DFT results

crystal  symmetry  system  theory  remark  result
TiNiSi-type ScRuSi  -  (101) top surface, current along [010], single crystal with fully diffuse surfaces  r²SCAN + a Boltzmann size-effect model  not checked against measurements; its bulk resistivity comes from a calculation that missed its lab check  square-wire resistivity at 295 K (5 nm wide) 58.1 μΩ cm; square-wire resistivity at 295 K (10 nm wide) 51.2 μΩ cm; square-wire resistivity at 295 K (20 nm wide) 48.0 μΩ cm
C49 titanium disilicide  -  (111) top surface, current along [10-1], single crystal with fully diffuse surfaces  r²SCAN + a Boltzmann size-effect model  not checked against measurements; its bulk resistivity comes from a calculation that missed its lab check  square-wire resistivity at 295 K (5 nm wide) 46.9 μΩ cm; square-wire resistivity at 295 K (10 nm wide) 30.0 μΩ cm; square-wire resistivity at 295 K (20 nm wide) 21.4 μΩ cm
niobium tin carbide MAX phase  -  (0001) top surface, current in that plane and perpendicular to [11-20], single crystal with fully diffuse surfaces  r²SCAN + a Boltzmann size-effect model  not checked against measurements; its bulk resistivity comes from a calculation that missed its lab check  square-wire resistivity at 295 K (5 nm wide) 28.0 μΩ cm; square-wire resistivity at 295 K (10 nm wide) 21.2 μΩ cm; square-wire resistivity at 295 K (20 nm wide) 17.6 μΩ cm
Pt$_5$AgSi  P4/mmm, #123  averaged over orientations, single crystal with fully diffuse surfaces  RPBE + a Boltzmann size-effect model  not checked against measurements; its bulk resistivity comes from a calculation that missed its lab check  square-wire resistivity at 295 K (5 nm wide) 33.3 μΩ cm; square-wire resistivity at 295 K (10 nm wide) 24.3 μΩ cm; square-wire resistivity at 295 K (20 nm wide) 19.6 μΩ cm; square-wire resistivity at 295 K (50 nm wide) 16.9 μΩ cm
Ca2MgPt2  Immm  averaged over orientations, single crystal with fully diffuse surfaces  r²SCAN with spin–orbit coupling + a Boltzmann size-effect model  not checked against measurements; its bulk resistivity comes from a calculation that missed its lab check  square-wire resistivity at 295 K (5 nm wide) 45.3 μΩ cm; square-wire resistivity at 295 K (10 nm wide) 28.7 μΩ cm; square-wire resistivity at 295 K (20 nm wide) 20.1 μΩ cm; square-wire resistivity at 295 K (50 nm wide) 15.1 μΩ cm
L12 ScPd$_3$  Pm-3m, #221  (001) top surface, current in that plane and perpendicular to [100], single crystal with fully diffuse surfaces  r²SCAN + a Boltzmann size-effect model  not checked against measurements; its bulk resistivity comes from a calculation that missed its lab check  square-wire resistivity at 295 K (5 nm wide) 27.0 μΩ cm; square-wire resistivity at 295 K (10 nm wide) 19.0 μΩ cm; square-wire resistivity at 295 K (20 nm wide) 14.9 μΩ cm
Pt2CuIn  P4/mmm  (001) top surface, current along [100], single crystal with fully diffuse surfaces  r²SCAN + a Boltzmann size-effect model  not checked against measurements; its bulk resistivity comes from a calculation that missed its lab check  square-wire resistivity at 295 K (5 nm wide) 42.0 μΩ cm; square-wire resistivity at 295 K (10 nm wide) 26.2 μΩ cm; square-wire resistivity at 295 K (20 nm wide) 17.7 μΩ cm
CrB-type zirconium monosilicide  -  (100) top surface, current in that plane and perpendicular to [001], single crystal with fully diffuse surfaces  r²SCAN + a Boltzmann size-effect model  not checked against measurements; its bulk resistivity comes from a calculation that missed its lab check  square-wire resistivity at 295 K (5 nm wide) 46.3 μΩ cm; square-wire resistivity at 295 K (10 nm wide) 30.7 μΩ cm; square-wire resistivity at 295 K (20 nm wide) 22.5 μΩ cm
Cu$_2$Al$_3$  P-3m1, #164  (11-20) top surface, current in that plane and perpendicular to [0001], single crystal with fully diffuse surfaces  r²SCAN + a Boltzmann size-effect model  not checked against measurements; its bulk resistivity comes from a calculation that missed its lab check  square-wire resistivity at 295 K (5 nm wide) 34.6 μΩ cm; square-wire resistivity at 295 K (10 nm wide) 20.3 μΩ cm; square-wire resistivity at 295 K (20 nm wide) 13.0 μΩ cm
Ni$_2$B (dinickel boride)  I4/mcm, #140  (101) top surface, current in that plane and perpendicular to [11-1], single crystal with fully diffuse surfaces  r²SCAN + a Boltzmann size-effect model  not checked against measurements; its bulk resistivity comes from a calculation that missed its lab check  square-wire resistivity at 295 K (5 nm wide) 29.4 μΩ cm; square-wire resistivity at 295 K (10 nm wide) 18.9 μΩ cm; square-wire resistivity at 295 K (20 nm wide) 13.7 μΩ cm
epsilon1-copper germanide  Pmmn, #59  (010) top surface, current in that plane and perpendicular to [100], single crystal with fully diffuse surfaces, with the a axis shorter than b  r²SCAN + a Boltzmann size-effect model  not checked against measurements; its bulk resistivity comes from a calculation that missed its lab check  square-wire resistivity at 295 K (5 nm wide) 33.5 μΩ cm; square-wire resistivity at 295 K (10 nm wide) 21.2 μΩ cm; square-wire resistivity at 295 K (20 nm wide) 15.0 μΩ cm
Sc2RuIn  P4/mmm  (110) top surface, current along [1-10], single crystal with fully diffuse surfaces  r²SCAN + a Boltzmann size-effect model  not checked against measurements; its bulk resistivity comes from a calculation that missed its lab check  square-wire resistivity at 295 K (5 nm wide) 71.8 μΩ cm; square-wire resistivity at 295 K (10 nm wide) 44.4 μΩ cm; square-wire resistivity at 295 K (20 nm wide) 30.4 μΩ cm
YCu$_2$Si$_2$  I4/mmm, #139  averaged over orientations, single crystal with fully diffuse surfaces  r²SCAN with spin–orbit coupling + a Boltzmann size-effect model  not checked against measurements; its bulk resistivity comes from a calculation that missed its lab check  square-wire resistivity at 295 K (5 nm wide) 40.9 μΩ cm; square-wire resistivity at 295 K (10 nm wide) 25.4 μΩ cm; square-wire resistivity at 295 K (20 nm wide) 17.5 μΩ cm; square-wire resistivity at 295 K (50 nm wide) 12.7 μΩ cm
CaCu$_2$Si$_2$  I4/mmm, #139  (110) top surface, current in that plane and perpendicular to [1-11], single crystal with fully diffuse surfaces  r²SCAN + a Boltzmann size-effect model  not checked against measurements; its bulk resistivity comes from a calculation that missed its lab check  square-wire resistivity at 295 K (5 nm wide) 36.0 μΩ cm; square-wire resistivity at 295 K (10 nm wide) 22.2 μΩ cm; square-wire resistivity at 295 K (20 nm wide) 15.2 μΩ cm
ZrSi2-type LuGe$_2$  -  (101) top surface, current in that plane and perpendicular to [10-1], single crystal with fully diffuse surfaces  r²SCAN + a Boltzmann size-effect model  not checked against measurements; its bulk resistivity comes from a calculation that missed its lab check  square-wire resistivity at 295 K (5 nm wide) 100 μΩ cm; square-wire resistivity at 295 K (10 nm wide) 72.2 μΩ cm; square-wire resistivity at 295 K (20 nm wide) 58.5 μΩ cm
Li$_5$Ni$_3$N$_3$  P-62m, #189  (10-11) top surface, current in that plane and perpendicular to [-12-10], single crystal with fully diffuse surfaces  r²SCAN + a Boltzmann size-effect model  not checked against measurements; its bulk resistivity comes from a calculation that missed its lab check  square-wire resistivity at 295 K (5 nm wide) 520 μΩ cm; square-wire resistivity at 295 K (10 nm wide) 273 μΩ cm; square-wire resistivity at 295 K (20 nm wide) 150 μΩ cm
L21 Ni$_2$ZrAl  -  (001) top surface, current along [110], single crystal with fully diffuse surfaces  RPBE + a Boltzmann size-effect model  not checked against measurements; its bulk resistivity comes from a calculation that missed its lab check; the lattice has imaginary phonons at 295 K in one or more functionals  square-wire resistivity at 295 K (5 nm wide) 80.6 μΩ cm; square-wire resistivity at 295 K (10 nm wide) 69.2 μΩ cm; square-wire resistivity at 295 K (20 nm wide) 64.0 μΩ cm
full-Heusler ScNi$_2$In  -  (001) top surface, current along [110], single crystal with fully diffuse surfaces  r²SCAN + a Boltzmann size-effect model  not checked against measurements; its bulk resistivity comes from a calculation that missed its lab check  square-wire resistivity at 295 K (5 nm wide) 35.7 μΩ cm; square-wire resistivity at 295 K (10 nm wide) 24.6 μΩ cm; square-wire resistivity at 295 K (20 nm wide) 19.3 μΩ cm
LiBi  P4/mmm, #123  (101) top surface, current along [010], single crystal with fully diffuse surfaces  r²SCAN + a Boltzmann size-effect model  not checked against measurements; its bulk resistivity comes from a calculation that missed its lab check  square-wire resistivity at 295 K (5 nm wide) 16.1 μΩ cm; square-wire resistivity at 295 K (10 nm wide) 13.0 μΩ cm; square-wire resistivity at 295 K (20 nm wide) 11.4 μΩ cm
CaPt$_5$  P6/mmm, #191  (11-20) top surface, current in that plane and perpendicular to [0001], single crystal with fully diffuse surfaces  r²SCAN + a Boltzmann size-effect model  not checked against measurements; its bulk resistivity comes from a calculation that missed its lab check  square-wire resistivity at 295 K (5 nm wide) 46.5 μΩ cm; square-wire resistivity at 295 K (10 nm wide) 33.2 μΩ cm; square-wire resistivity at 295 K (20 nm wide) 26.6 μΩ cm
LuSi (lutetium monosilicide)  Cmcm, #63  (100) top surface, current in that plane and perpendicular to [001], single crystal with fully diffuse surfaces  r²SCAN + a Boltzmann size-effect model  not checked against measurements; its bulk resistivity comes from a calculation that missed its lab check  square-wire resistivity at 295 K (5 nm wide) 115 μΩ cm; square-wire resistivity at 295 K (10 nm wide) 70.9 μΩ cm; square-wire resistivity at 295 K (20 nm wide) 49.4 μΩ cm
L21 Pd$_2$ScAl  -  (001) top surface, current in that plane and perpendicular to [110], single crystal with fully diffuse surfaces  r²SCAN + a Boltzmann size-effect model  not checked against measurements; its bulk resistivity comes from a calculation that missed its lab check; the lattice has imaginary phonons at 295 K in one or more functionals  square-wire resistivity at 295 K (5 nm wide) 44.0 μΩ cm; square-wire resistivity at 295 K (10 nm wide) 31.9 μΩ cm; square-wire resistivity at 295 K (20 nm wide) 26.1 μΩ cm
L10 PtCd  -  averaged over orientations, single crystal with fully diffuse surfaces  PBEsol + a Boltzmann size-effect model  not checked against measurements; its bulk resistivity comes from a calculation that missed its lab check  square-wire resistivity at 295 K (5 nm wide) 25.0 μΩ cm; square-wire resistivity at 295 K (10 nm wide) 14.5 μΩ cm; square-wire resistivity at 295 K (20 nm wide) 9.10 μΩ cm; square-wire resistivity at 295 K (50 nm wide) 5.77 μΩ cm
TiB  Pnma  (111) top surface, current along [01-1], single crystal with fully diffuse surfaces  r²SCAN + a Boltzmann size-effect model  not checked against measurements; its bulk resistivity comes from a calculation that missed its lab check  square-wire resistivity at 295 K (5 nm wide) 42.8 μΩ cm; square-wire resistivity at 295 K (10 nm wide) 30.2 μΩ cm; square-wire resistivity at 295 K (20 nm wide) 23.9 μΩ cm
CsCl-type nickel monoaluminide  -  (111) top surface, current along [10-1], single crystal with fully diffuse surfaces  r²SCAN + a Boltzmann size-effect model  not checked against measurements; its bulk resistivity comes from a calculation that missed its lab check  square-wire resistivity at 295 K (5 nm wide) 22.3 μΩ cm; square-wire resistivity at 295 K (10 nm wide) 13.9 μΩ cm; square-wire resistivity at 295 K (20 nm wide) 9.66 μΩ cm
NiAs-type IrSn  -  averaged over orientations, single crystal with fully diffuse surfaces  r²SCAN with spin–orbit coupling + a Boltzmann size-effect model  not checked against measurements; its bulk resistivity comes from a calculation that missed its lab check  square-wire resistivity at 295 K (5 nm wide) 38.1 μΩ cm; square-wire resistivity at 295 K (10 nm wide) 25.7 μΩ cm; square-wire resistivity at 295 K (20 nm wide) 19.4 μΩ cm; square-wire resistivity at 295 K (50 nm wide) 15.7 μΩ cm
D022 HfGa$_3$  I4/mmm, #139  (110) top surface, current along [1-11], single crystal with fully diffuse surfaces  r²SCAN + a Boltzmann size-effect model  not checked against measurements; its bulk resistivity comes from a calculation that missed its lab check  square-wire resistivity at 295 K (5 nm wide) 43.5 μΩ cm; square-wire resistivity at 295 K (10 nm wide) 27.5 μΩ cm; square-wire resistivity at 295 K (20 nm wide) 19.4 μΩ cm
Al$_6$Re  Cmcm, #63  (101) top surface, current along [010], single crystal with fully diffuse surfaces  r²SCAN + a Boltzmann size-effect model  not checked against measurements; its bulk resistivity comes from a calculation that missed its lab check  square-wire resistivity at 295 K (5 nm wide) 90.1 μΩ cm; square-wire resistivity at 295 K (10 nm wide) 64.1 μΩ cm; square-wire resistivity at 295 K (20 nm wide) 51.2 μΩ cm
YAu$_2$  I4/mmm, #139  averaged over orientations, single crystal with fully diffuse surfaces  r²SCAN + a Boltzmann size-effect model  not checked against measurements; its bulk resistivity comes from a calculation that missed its lab check  square-wire resistivity at 295 K (5 nm wide) 42.9 μΩ cm; square-wire resistivity at 295 K (10 nm wide) 26.9 μΩ cm; square-wire resistivity at 295 K (20 nm wide) 18.7 μΩ cm; square-wire resistivity at 295 K (50 nm wide) 13.9 μΩ cm
D022 NbPd$_3$  I4/mmm, #139  (110) top surface, current along [1-11], single crystal with fully diffuse surfaces  r²SCAN + a Boltzmann size-effect model  not checked against measurements; its bulk resistivity comes from a calculation that missed its lab check  square-wire resistivity at 295 K (5 nm wide) 55.7 μΩ cm; square-wire resistivity at 295 K (10 nm wide) 36.3 μΩ cm; square-wire resistivity at 295 K (20 nm wide) 26.3 μΩ cm
Hf$_2$Si (dihafnium silicide)  I4/mcm, #140  (111) top surface, current in that plane and perpendicular to [10-1], single crystal with fully diffuse surfaces  r²SCAN + a Boltzmann size-effect model  not checked against measurements; its bulk resistivity comes from a calculation that missed its lab check  square-wire resistivity at 295 K (5 nm wide) 96.6 μΩ cm; square-wire resistivity at 295 K (10 nm wide) 63.2 μΩ cm; square-wire resistivity at 295 K (20 nm wide) 46.2 μΩ cm
Cu2Cd Laves phase  P63/mmc  (11-20) top surface, current in that plane and perpendicular to [0001], single crystal with fully diffuse surfaces  r²SCAN + a Boltzmann size-effect model  not checked against measurements; its bulk resistivity comes from a calculation that missed its lab check  square-wire resistivity at 295 K (5 nm wide) 24.9 μΩ cm; square-wire resistivity at 295 K (10 nm wide) 15.5 μΩ cm; square-wire resistivity at 295 K (20 nm wide) 10.7 μΩ cm